DFT results

[r2SCAN + T-matrix and Boltzmann transport] 3C-SiC (No. 216), silicon-site calcium, +1 charge state with 3 unpaired e⁻, excluding scattering by free carriers (remark: this method missed its lab check on dopants that give free carriers; the defect's scattering is probably a little low; leaves out scattering by the defect's spin or reorientation; may not be converged in the phonon mesh): threshold defect concentration (lowering the lattice thermal conductivity at 300 K by 10%) = 2.2e+18 cm⁻³, threshold defect concentration (lowering the lattice thermal conductivity at 300 K by 50%) = 3.6e+19 cm⁻³